Simulation summary

| Compound | Functional | Remark | Result |
|---|---|---|---|
| NbP(001) [I41md] on top of HfZrO4(001) [P21] [ferroelectric hafnia (100)] | r2SCAN+rVV10 | this method failed a lab check: work of separation | interfacial work of separation 1.62 J/m² |
| Fd-3m Si(111) on C2/c Nb2O5(111) | r2SCAN+rVV10 | - | interfacial work of separation 1.63 J/m²; interface dipole (ID) 0.00 eV |
| Ia-3 Lu2O3(100) on Fd-3m La2Sn2O7(100) | r2SCAN+rVV10 | - | interfacial work of separation 3.15 J/m² |
| Fm-3m BaTe(100) on R-3c LaAlO3(01-12) | r2SCAN+rVV10 | - | interfacial work of separation 0.64 J/m²; interface dipole (ID) 1.32 eV |
| Cu3TaS4(110) [P-43m] on top of Sb2Se3(101) [Pnma] | r2SCAN+rVV10 | - | interfacial work of separation 0.37 J/m² |
| Sn(100) on top of TiO2(110) (rutile structure) | r2SCAN+rVV10 | this method failed a lab check: a work of adhesion's change between two substrates | interfacial work of separation 0.56 J/m²; W_adh (upper limit 2 × metal surface energy) 0.56 J/m²; Young contact angle θY 93 deg |
| Bi4Ge3O12(110) [I-43d] on top of Sr2GeSe4(100) [Ama2] | r2SCAN+rVV10 | - | interfacial work of separation 0.77 J/m² |
| P-43m Cu3NbSe4(110) on Pnma YScO3(001) | r2SCAN+rVV10 | - | interfacial work of separation 0.83 J/m²; interface dipole (ID) 1.58 eV |
| I-42d SiO2(101) on R-3 NiTiO3(0001) | r2SCAN+rVV10 | - | interfacial work of separation 1.06 J/m²; interface dipole (ID) 2.45 eV |
| Pt(111) on top of Ga-terminated Ti2GaC(0001) (211 MAX structure) | r2SCAN+rVV10 | this method failed its lab check | interfacial work of separation 4.21 J/m²; W_adh (upper limit 2 × metal surface energy) 3.73 J/m² |
| InSb(111)A [F-43m] on top of SiS2(100) [Ibam] | r2SCAN+rVV10 | - | interfacial work of separation 0.14 J/m²; minimum distance across the interface d_min 3.28 Å; interface dipole (ID) 0.25 eV |
| ZrTe2(0001) [P-3m1] on top of NbAs(001) [I41md] | r2SCAN+rVV10 | the work of separation and contact potential missed their lab checks | interfacial work of separation 0.42 J/m²; minimum distance across the interface d_min 3.50 Å; work function difference (ZrTe2 minus NbAs) 0.52 eV |
| SiO2(10-10) [P3221] on top of SiC(110) [F-43m] | r2SCAN+rVV10 | - | interfacial work of separation 2.60 J/m² |
| Sb2Te3(0001) [R-3m] on top of CaAgAs(10-10) [P-62m] | r2SCAN+rVV10 | - | interfacial work of separation 0.76 J/m²; minimum distance across the interface d_min 3.11 Å |
| HfSi2(001) [Cmcm] on top of Si2N2O(100) [Cmc21] | r2SCAN+rVV10 | this method failed a lab check: work of separation | interfacial work of separation 2.14 J/m² |
| Si2N2O(010) [Cmc21] on top of SiO2(101) [I-42d] | r2SCAN+rVV10 | - | interfacial work of separation 3.04 J/m²; interface dipole (ID) -0.49 eV |
| NbAs(001) [I41md] on top of Ir3Si(001) [I4/mcm] | r2SCAN+rVV10 | the work of separation and contact potential missed their lab checks | interfacial work of separation 4.18 J/m² |
| Cu2O(110) [Pn-3m] on top of InP(110) [F-43m] | r2SCAN+rVV10 | - | interfacial work of separation 1.34 J/m²; interface dipole (ID) -0.32 eV |
| In(101) on top of LiTaO3(11−20) (lithium niobate structure) | r2SCAN+rVV10 | this method failed a lab check: a work of adhesion's change between two substrates | interfacial work of separation 0.39 J/m²; W_adh (upper limit 2 × metal surface energy) 0.39 J/m²; Young contact angle θY 105 deg |
| Ga2S3(010) [Cc] on top of MgSiAs2(110) [I-42d] | r2SCAN+rVV10 | - | interfacial work of separation 0.41 J/m² |
| GaN(111)A [F-43m] on top of 4H SiC(0001)B | r2SCAN+rVV10 | - | interfacial work of separation 6.98 J/m²; minimum distance across the interface d_min 1.78 Å; interface dipole (ID) -1.81 eV |
| Cu3TaSe4(110) [P-43m] on top of Cu2CdSnTe4(101) [I-42m] | r2SCAN+rVV10 | - | interfacial work of separation 0.63 J/m²; interface dipole (ID) 1.52 eV |
| P-43m Cu3TaSe4(110) on P-4m2 InGaAs2(112) [zincblende (110)] | r2SCAN+rVV10 | - | interfacial work of separation 0.63 J/m²; interface dipole (ID) 1.68 eV |
| Tm(10-11) [P63/mmc] on top of NbP(001) [I41md] | r2SCAN+rVV10 | the work of separation and contact potential missed their lab checks | interfacial work of separation 3.04 J/m²; work function difference (Tm minus NbP) -1.25 eV |